DFT results

According to PBE, perovskite ErCrO3 has a theoretical density of 8.14 g/cm^3 and an energy above the convex hull of competing phases of -21 meV per atom.

At the PBE level, Tl10SeI8 (P1) shows a calculated minimum direct band gap of 1.46 eV.

At the PBE level, Be2SiO4 (I-4) shows a net spin moment of 0.00 μ_B/atom.

According to HSE06, Bi2HgF8 (R-3m) has a calculated minimum direct band gap of 5.21 eV.

According to r2SCAN+rVV10, Sr2YS3 (Immm) has a formation energy of -2.38 eV atom⁻¹.

According to r2SCAN, CoPtF6 (R-3) has a theoretical density of 6.23 g/cm^3, an energy above the convex hull of competing phases of -93 meV per atom and a cohesive energy (E_coh) of 3.80 eV atom⁻¹. Experiment gives it a density of 6.09 g/cm³ (LiSbF6 type, powder).

At the r2SCAN+rVV10 level, Nb2V2O7F5 (P1) shows an energy above the convex hull of competing phases of 43 meV per atom.

At the PBEsol+U+V (U and V by linear response) level, K3FeF6 (Fm-3m) shows a DFT+U+V bandgap Eg (PBEsol functional) of 4.27 eV.

According to r2SCAN+rVV10, Co7O12 (R3) has a cell volume per atom of 8.6 Å3/atom.

At the r2SCAN level, LiScMgPt (P4/nmm) shows a net spin moment of 0.00 μ_B/atom.

According to r2SCANh, BaSb2O6 (P-31m) has a net spin moment of 0.00 μ_B/atom.

At the r2SCAN+U level, Rb5Mn6F17 (Immm) shows a cell volume per atom of 16.1 Å3/atom.

According to r2SCAN, KCoO3 (Pm-3m) has a calculated VBM–CBM gap of 0.00 eV.

According to r2SCAN, CrVO(PO4) (C2/c) has a formation energy of -2.45 eV atom⁻¹.

According to HSE06, Th2ICl7 (C2) has a calculated VBM–CBM gap of 4.04 eV.

According to HSEsol, BaCu2TiSe4 (Ama2) has a net spin moment of 0.00 μ_B/atom.

According to r2SCAN, CdGa2Te2Se2 (C2) has a net spin moment of 0.00 μ_B/atom.

According to PBE, LaNi2Al5 (Immm) has a formation energy of -0.60 eV atom⁻¹.

According to r2SCAN+rVV10, LaAgZnAs2 (P3m1) has a net spin moment of 0.00 μ_B/atom.

According to r2SCAN, K4Ra2SnAs4 (Cc) has a net spin moment of 0.00 μ_B/atom.

At the r2SCAN+rVV10 level, GdNi4P2 (P42/mnm) shows a formation energy of -0.85 eV atom⁻¹.

According to PBE, CsSbS2 (C2/c) has a theoretical density of 3.43 g/cm^3, an energy above the convex hull of competing phases of -32 meV per atom and a cohesive energy (E_coh) of 3.14 eV atom⁻¹.

At the r2SCAN level, Rb2O (P63/mmc) shows a theoretical density of 4.35 g/cm^3, an energy above the convex hull of competing phases of 122 meV per atom and a cohesive energy (E_coh) of 2.38 eV atom⁻¹. As measured, Rb2O (Fm-3m) has a density of 4 g/cm³ and a cohesive energy of 2.58 eV per atom (heats of formation).

According to r2SCAN+rVV10, Cs2Ba(CO3)2 (R-3m) has a formation energy of -2.16 eV atom⁻¹.